CsAgBr₂, (100) surface slab, approximately 10 Å thick, with Au on the outermost Ag sites
functional: PBEsol+D3(BJ)
ionization potential: 5.57 eV

Ag₃Cu₄ (space group I4/mmm, no. 139), (100)-oriented surface, 4.2 Å thick layer
functional: DFT-HSE06
remark: doubtful
work function φ: 4.10 eV

MgAg₃Zn₃ (space group P6₃/m, no. 176), (0001)-oriented surface, 9.0 Å thick layer
functional: DFT-HSE06
calculated band gap: 0.00 eV

BaIrGeO₆ (space group P312, no. 149)
functional: DFT (LDA)
remark: not the ground state
magnetization M: 0.14 μ_B/atom

LaScO3 (space group P-6m2), (11-20) surface, 8.9 Å film
functional: HISS
conduction band minimum below the vacuum level: 3.97 eV

Rb₄OBr₂ (space group I4/mmm, no. 139), (100)-oriented surface, 5.4 Å thick layer
functional: DFT-r2SCAN
conduction band minimum below the vacuum level: 1.02 eV

BaSrGe2N4 (space group I-4)
functional: MACE-MPA-0 (machine-learned potential)
stiffness matrix element C44: 54.68 GPa
ω_max(Γ) of the simulation cell: 733.6 cm-1
isotropic Poisson ratio (VRH): 0.323
longitudinal wave velocity of the polycrystalline aggregate: 5.403 km/s
polycrystalline transverse sound velocity: 2.763 km/s
Debye temperature (elastic): 370.7 K

Mn₂Sn₃O₈ (space group C2/m, no. 12), (110)-oriented surface, 10.5 Å thick layer
functional: DFT-HSE06
calculated band gap: 2.17 eV

CrNiP (space group Pnma, no. 62), (010)-oriented surface, 3.5 Å thick layer
functional: DFT-PBEsol
remark: not the ground state
work function φ: 4.66 eV

TiRh₂ (space group Pnma, no. 62), (001)-oriented surface, 15.6 Å thick layer
functional: DFT-HSE06
calculated band gap: 0.00 eV

Mg2Sc6N (space group Fm-3m), (111) surface, 15.7 Å film
functional: DFT-r2SCAN
average DOS within approximately ±0.2 eV of the Fermi level: 1.054 states/eV per atom

CaPd2Sn (space group P63/mmc), Ge substituting for Sn, 1 in 8
functional: rev-vdW-DF2
average DOS within approximately ±0.4 eV of the Fermi level: 0.504 states/eV per atom

SrHfPt (space group P4/nmm)
functional: MS0
calculated band gap: 0.00 eV

CrCoIr₂ (space group P4/mmm, no. 123)
functional: DFT-r2SCAN
remark: doubtful
density: 15.63 g/cm3
mean distance to the closest neighbouring atom: 2.629 Å
average distance from Ir to its 12 nearest neighbors: 2.651 Å
average distance from Co to its 12 nearest neighbors: 2.651 Å

LiH₂N, Vac_H⁰ in a sheet, supercell of 48 atoms
functional: LAK
total spin magnetic moment of the cell: 1 Bohr magnetons

La2Pd3AuAs4 (space group P-4m2), neutral As vacancy (site 3 of 3), 30-atom cell
functional: DFT-r2SCAN
average DOS within approximately ±0.4 eV of the Fermi level: 0.381 states/eV per atom